{"compound": "fragmentation of gaseous ReO3(OH) into ReO3 and OH⁻ upon electron capture", "method": "PBE0-D3(BJ)//ωB97X-D3(BJ)", "remark": "not checked against measurements", "thermochemical threshold at 0 K [eV]": 2.99}
{"compound": "gas-phase dissociative attachment (e + Mo(CO)2(N2) → N2 + Mo(CO)2⁻)", "method": "PBE0-D3(BJ)//ωB97X-D3(BJ)", "remark": "not checked against measurements", "thermochemical threshold at 0 K [eV]": 0.11}
{"compound": "gas-phase dissociative electron attachment e⁻ + YCp → Y + Cp⁻", "method": "B2GP-PLYP-D3(BJ)//ωB97X-D3(BJ)", "remark": "not checked against measurements; a ground state's spin is unsure; an atom's spin-orbit lowering may be too small", "thermochemical threshold at 0 K [eV]": 2.39}
{"compound": "gas-phase ion-pair formation e⁻ + OMCTS → C8H23O4Si4⁺ (SMILES [CH2][Si]1(C)O[Si](C)(C)O[Si](C)(C)O[Si](C)(C)O1) (rearranged) + H⁻ + e⁻", "system": "parent molecule: octamethylcyclotetrasiloxane", "method": "ωB97M-V//ωB97X-D3(BJ)", "remark": "not checked against measurements", "thermochemical threshold at 0 K [eV]": 8.78}
{"compound": "dissociative ionization of gaseous ClO by electron impact to give O + Cl⁺ + 2 e⁻", "method": "PBE0-D3(BJ)//ωB97X-D3(BJ)", "remark": "not checked against measurements", "thermochemical threshold at 0 K [eV]": 15.79}
{"compound": "gas-phase dissociative ionization e⁻ + GeCl3(OMe) → GeCl3 + OCH3⁺ (rearranged) + 2 e⁻", "method": "r²SCAN-D4//ωB97X-D3(BJ)", "remark": "not checked against measurements", "thermochemical threshold at 0 K [eV]": 10.79}
{"compound": "reaction NbOF2(g) + e⁻ → NbF2(g) + O⁻(g)", "method": "B2GP-PLYP-D3(BJ)//ωB97X-D3(BJ)", "remark": "not checked against measurements", "thermochemical threshold at 0 K [eV]": 6.01}
{"compound": "gas-phase dissociative ionization e⁻ + SiMe3(OAc) → SiMe3⁺ + OAc + 2 e⁻", "method": "ωB97M-V//ωB97X-D3(BJ)", "remark": "not checked against measurements", "thermochemical threshold at 0 K [eV]": 11.46}